Computed values

We ran PBEsol on PbPN3 (Amm2) and found that its density is 6.301 g/cm³, its mean distance to the nearest neighbour is 1.749 Å, its lattice constant a is 3.089 Å, its lattice constant b is 5.663 Å, its lattice constant c is 8.443 Å and its mean distance from the Pb site to its 5 nearest neighbours is 2.170 Å. When Cs2SnGeCl6 (Pm) is calculated with r2SCAN, the density is 3.137 g/cm³, the mean distance to the nearest neighbour is 2.636 Å, the lattice constant a is 6.085 Å, the lattice constant b is 7.206 Å, the lattice constant c is 8.424 Å and the β of the conventional cell is 106.3 °. When CsCl-type ScCu is calculated with PBE, the density is 5.210 g/cm³, the mean distance to the nearest neighbour is 2.822 Å, the lattice constant a is 3.258 Å and the mean distance from the Cu site to its 8 nearest neighbours is 2.822 Å. Measurements on it find a = 3.256 Å (CsCl type, 298 K). When CdI2-type MgI2 is calculated with PBE+D3(BJ), the density is 4.594 g/cm³, the mean distance to the nearest neighbour is 2.912 Å, the lattice constant a is 4.124 Å, the lattice constant c is 6.826 Å and the mean distance from the I site to its 3 nearest neighbours is 2.912 Å. In experiments on it, the density is 4.48 g/cm³ (C6) and a = 4.14, c = 6.9 Å (CdI2 type).